Computed values

rev-vdW-DF2 gives the dissociation of adsorbed CH3CH(CH3)OH into adsorbed CH3CH(CH3)O and H on Br-precovered Mo(110) (5.3 Br atoms per nm²) (A = 1.12 nm²) (remark: this method missed its lab check on clean surfaces' barriers) a ΔΔE_TS (covered − clean, each vs. gas phase) of 0.43 eV. hybrid DFT (HSE06) predicts that a complex of Zn at the Al position and Li at the Al position (ZnAl–LiAl) in wurtzite aluminium nitride (P63mc) (charge -1, spin 1, about Cs symmetry, nucleus: N with 3 Al at 1.85 to 1.86 Å and 1 Zn at 2.04 Å, 5.19 Å from the atom with the most spin) has a principal component of A(¹⁴N) with the smallest absolute value of 1.44 MHz, a ¹⁴N HFC principal value Aii (second largest in magnitude) of 1.48 MHz, a largest-magnitude principal value of the ¹⁴N hyperfine tensor of 8.13 MHz and a core-polarization correction to the ¹⁴N Fermi-contact hyperfine coupling of -2.14 MHz. a mean-field microkinetic model on r²SCAN+rVV10//rev-vdW-DF2 (worse than guessing on published processes) predicts that thermal ALD of Ru on Ru(0001) from Ru(hfac)2(CO)2, then HI, then H2 (doses: 10 Pa for 2 s then 100 Pa for 10 s then 100 Pa for 10 s, with 5 s purges, hfac: hexafluoroacetylacetonate) (remark: this model missed its lab check; the model has no sink for the precursor's carbon, so any that stays limits growth) has a lower bound of the atomic layer deposition temperature window, scanned over 50–400 °C of 275 °C. RPBE + harmonic transition-state theory on rescaled r²SCAN geometries and vibrations gives C diffusing interstitially in nickel disilicide (Fm-3m) (remark: not checked against measurements; most of the impurity would be trapped at vacancies, so a measured diffusivity would be lower) a common logarithm of the diffusion constant in m² s⁻¹ at 100 °C of -12.4, a common logarithm of the diffusion constant in m² s⁻¹ at 400 °C of -9.9, a common logarithm of the diffusion constant in m² s⁻¹ at 800 °C of -8.7, an activation energy for diffusion from the Arrhenius slope at 400 °C of 0.42 eV and a log10 of the diffusion pre-exponential factor D0 (m²/s) at 400 °C of -6.7. hybrid DFT (HSE06) predicts that Pt at the B position (PtB) in cubic boron nitride (using elemental reference phases for the atomic chemical potentials) (remark: not converged with the cell's size; a hybrid suits this metal reservoir poorly; not checked against measurements) has a formation energy at the VBM for charge state -3 of 26.98 eV. RPBE + defect scattering theory predicts that an additional atom of aluminum in PtAl (P213) (in a Pt site, the original Pt pushed off it) (remark: not checked against measurements; only the initial slope, as a whole at.% may add far less; may not be converged with the cell's size; a host atom left its site as it relaxed) has a residual resistivity per atomic percent in the dilute limit of 50.7 μΩ cm per at.%. r²SCAN+rVV10 gives polar orthorhombic HfO2 (space group 29) with cation-site Sc at 6.25% and compensating O vacancies on 1.56% of the O sublattice (epitaxial constraint: polar phase (111), biaxial strain -2%, orientation of lowest energy for this phase, 1 SQS, Hf30Sc2O63) (remark: not checked against measurements) a total energy relative to the ferroelectric orthorhombic (Pca2_1) film of -1.1 meV per formula unit. HSE06 ΔSCF predicts that a C atom (bonded to 1 C at 1.58 Å and 3 Si at 1.91 to 1.93 Å; bonded to the added C; 2.1 Å into the 4H-SiC from the interface) at C on Si's site (charge 0; 0.9 Å into the 4H-SiC from the interface) in a stack of nitrided SiO2 layer on (11-20)-oriented 4H-SiC (remark: atoms' shifts narrowly missed their lab check; one small model of the interface) has a XPS binding-energy shift of C 1s from the same atom's defect-free value of 0.61 eV. DFT (PBEsol) gives polar orthorhombic (Pca21) ZrO2 with Al on 12.5% of the cation sites and compensating vacancies on 3.12% of the O sites (clamped to the polar phase's (111) plane at 0% biaxial strain, in its own lowest orientation, one quasi-random Zr28Al4O62 cell) (remark: not checked against measurements; the best-oriented polar phase is strongly distorted) a shortest cell edge in the pseudocubic setting of 4.994 Å, an intermediate pseudo-cubic cell parameter of 5.070 Å and a longest edge of the pseudocubic cell of 5.232 Å. ωB97M-V/SMD//B3LYP-D4 predicts that the solute Ti(OH)F2-OTi(OH)3 in liquid H2O (initial state, bond at the dash not yet attacked) has a Wiberg index of the scissile Ti–O bond to the leaving group of 1.11, a central Ti atomic charge (IAO) of 1.63 e, a charge of the departing O atom in the intrinsic atomic orbital basis of -0.73 e, a HOMO energy of -11.644 eV and a lowest unoccupied MO energy (orbital may be spatially diffuse) of 0.278 eV. r²SCAN-D4//ωB97X-D3(BJ) predicts that the gas-phase protolysis Mo(N(CH3)2)4 + CH3CH(CH3)OH → Mo(CH3CH(CH3)O)(N(CH3)2)3 + HN(CH3)2 (remark: the same calculation in ωB97M-V missed its lab check on activation energies) has a Δ‡H at 298 K (singlet PES, referenced to separated reactants) of 4.0 kJ mol⁻¹. r²SCAN on r²SCAN+rVV10 geometries predicts that a free-standing (111) film of 6 cation layers cut from polar orthorhombic (Pca21) HfO2 (polar axis c, with 1 × (OH⁻ added on the positive face and H⁺ added on the negative face) per 45 Å² cell) (remark: not checked against measurements) has a surface formation energy (mean of both faces, relative to the crystal and free H2O at 0 K) of 1.1 J m-2, an energy with respect to the bulk monoclinic (P21/c) phase and isolated H2O at 0 K of 309.3 meV per cation, a relative energy of the parent bulk polymorph, referenced to bulk monoclinic P21/c of 61.7 meV per cation and a ΔE_rxn per pair of charges added to the faces (clean-slab reference, H2O consumed, exothermic if negative) of -2.680 eV. HSE06 on r²SCAN geometries gives an O atom (bonded to 4 In; 2.94 Å from the defect) (the lower in coupling of 2 such) at an O vacancy holding two H (charge 0; as two H on metals; the missing O was bonded to 4 In; nearest metals In at 2.2 Å, In at 2.2 Å, In at 2.2 Å, In at 2.4 Å and In at 3.7 Å) in non-crystalline In-Ga oxide of metal composition In:Ga = 3:1 (remark: such values missed their lab check; a learned potential made the glass) a C_Q(¹⁷O) of -1.95 MHz. HSE06 on r²SCAN geometries predicts that an O atom (bonded to 4 In; 3.22 Å from the defect) at an O vacancy holding two H (charge +2; as one H on metal and a hydroxyl; the missing O was bonded to 3 In; nearest metals In at 2.2 Å, In at 2.3 Å, In at 2.4 Å, In at 3.2 Å and In at 3.2 Å) in In2O3 (amorphous) (remark: such values missed their lab check; a learned potential made the glass) has a C_Q(¹⁷O) of 1.87 MHz. r²SCAN+rVV10 predicts that lanthanum and hydrogen co-doped monoclinic Hf0.5Zr0.5O2 (P21/c) with cation-site and anion-site dopant fractions of 6.25% and 3.12% respectively (cell and ions relaxed to zero stress, single Hf15Zr15La2O62H2 SQS cell) (remark: not checked against measurements) has an energy relative to the polar o-phase (Pca2_1) of -11.4 meV per formula unit. DD-r²SCAN gives a complex of a H interstitial defect and N at the O position (H_i–N_O) in β-gallium sesquioxide (C2/m) (3-fold Ga-coordinated O site, mean distance 1.87 Å, total magnetic moment 0 μB for q = +2 and 1 μB for q = +1, metastable configuration for q = +1) (remark: one charge is never the lowest (negative U); the pair isn't bound at some charges) a transition level ε(1+/2+) measured from the VBM of 1.78 eV and a transition level ε(1+/2+) measured down from the CBM of 3.76 eV. DFT (r2SCAN) predicts that an O atom (bonded to 1 In and 2 Ga; 3.57 Å from the defect) at an O vacancy holding two H (charge +2; as one H on metal and a hydroxyl; the missing O was bonded to 1 In and 2 Zn; nearest metals Zn at 1.9 Å, Zn at 2.0 Å, In at 2.1 Å, In at 3.3 Å and Ga at 3.4 Å) in In-Ga-Zn oxide (amorphous, 3:1:2 metal atomic ratio) (remark: such values missed their lab check; a learned potential made the glass) has a C_Q(¹⁷O) of 4.19 MHz and a quadrupole asymmetry parameter η of 0.61. ωB97X-D3(BJ) predicts that the gas-phase protolysis IrCl(CO)3 + HI → IrI(CO)3 + HCl has a newly formed Ir–I bond distance in product 1 of 2.62 Å, a Mayer bond order (MBO) of the newly formed Ir–I bond in the first product of 0.75, an Ir Hirshfeld charge (first product) of -0.04 e, a H-Cl distance (new bond, second product) of 1.28 Å and a Mayer bond order of the new H-Cl bond in the second product of 0.99. rev-vdW-DF2 gives subsurface interstitial F under the Ni/Si-terminated NiSi(010) surface (axes b < a < c, the most weakly bound atom of an adsorbed layer of 5.2 F atoms/nm² (3 per cell), with the others left on the surface, most stable site up to 2.15 Å deep) (remark: a host atom moved far off its site; metastable, as a structure with a displaced host atom lies lower) a vibrational wavenumber of F in the frozen host (lowest of its three modes) of 155 cm⁻¹, a ν_mid(F) (middle of 3 modes, fixed host) of 177 cm⁻¹ and a largest of the three fluorine vibration frequencies in the rigid-lattice approximation of 528 cm⁻¹. PBEsol ΔSCF on r²SCAN geometries gives an O atom (bonded to 2 Hf at 1.92 to 2.12 Å and 1 Mg at 1.95 Å; bonded to the added Mg; 3.4 Å into the monoclinic HfO2(001) from the electrode's outer plane) at Mg on Hf's site (2.9 Å into the monoclinic HfO2(001) from the electrode's outer plane) in a stack of monoclinic HfO2(001) sandwiched between Ti3AlC(001) electrodes (remark: atoms' shifts narrowly missed their lab check; one small model of the interface; the stack's own moments are left out; the shift's zero is unsure by a few tenths of an eV) a BE(O 1s) − mean BE(O 1s in defect-free monoclinic HfO2(001), 3–5.5 Å from the metal) of -0.64 eV, an initial-state contribution to the O 1s core-level shift relative to the average line 3 to 5.5 Å from the metal in defect-free monoclinic HfO2(001) of -0.70 eV and a total minus initial-state O 1s binding-energy shift, both referenced to the average 3–5.5 Å from the metal in monoclinic HfO2(001) without the defect of 0.06 eV. optB88-vdW//rev-vdW-DF2 gives the reaction OH* → H* + O* on Al/Cu-terminated η2-CuAl(001) (axes b < c < a) (remark: not checked against measurements) a reaction energy at infinite separation of the adsorbed species of -0.21 eV. r²SCAN+rVV10//rev-vdW-DF2 predicts that the reaction Ni(tmeda)Cl* + Al(CH3)3Cl* → Ni(tmeda)(CH3)Cl* + Al(CH3)2Cl* on Al-terminated Ni2Al3(10-11) (tmeda: tetramethylethylenediamine) (remark: this method puts whole depositions too far uphill; a bond is so stretched that an adsorbate may be little more than its pieces) has a reaction energy at infinite separation of the adsorbed species of 0.02 eV. hybrid DFT (HSE06) predicts that interstitial P in zinc-blende GaP (F-43m) (net spin 0 μB at charge +1 and 1 μB at charge 0, in a metastable form at charge +1) (remark: such energies were too low in their lab check) has a vertical emission energy for radiative capture of an electron by the defect in charge state +1 of 1.55 eV, a vertical photoionization energy for electron emission from charge state 0 of 2.06 eV, a classical (Franck-Condon) emission energy for radiative hole capture at charge 0 of 0.20 eV and an optical ionization energy (vertical) for hole detrapping from charge +1 of 0.71 eV. DFT (PBEsol) gives Al0.67Sc0.33N (wurtzite), Y content 16.7% of cation sites (film orientation (0001), biaxial strain +2%, one Al24Sc16Y8N48 SQS, switching path: uniform, via layered hexagonal) (remark: not checked against measurements) a polarization switching barrier of 61.7 meV per formula unit and an energy of the polarization-reversed state with respect to the starting state, for a fixed dopant arrangement of 1.0 meV per formula unit.